First-principles data

Formula & Symmetry & Theory & me* (DOS) [m_0] & NC (300 K) [cm^-3] & Energy difference between the first and second conduction bands [eV] & Effective mass of holes [m_0] & Valence-band density-of-states effective mass [m_0] & Valence band effective density of states Nv at 300 K [cm^-3] \\
\hline
C14H9ClN2O2 & P21 & r2SCAN+rVV10 & 9.3 & 7.1e+20 & 0.00 & 6.1 & 12 & 1e+21 \\